DFT results

- Al4RuPr (Pmma, no. 51): r²SCAN density 5.12 g/cm³, energy above competing phases 46 meV/atom, states at Fermi level 0.35 per eV per atom